DFT results

Task: estimate the DFT-PBEsol result for orthorhombic ScNiZn (Cmcm, #63).
Answer: density 6.258 g/cm³, mean distance to the nearest neighbour 2.540 Å, lattice constant a 4.019 Å, lattice constant b 8.826 Å, lattice constant c 5.058 Å and mean distance from the Ni site to its 11 nearest neighbours 2.678 Å

Task: estimate the DFT-PBEsol result for VCo3GeSi3 (R3).
Answer: density 6.884 g/cm³, mean distance to the nearest neighbour 2.301 Å, lattice constant a 6.342 Å, lattice constant c 7.991 Å and mean distance from the V site to its 13 nearest neighbours 2.596 Å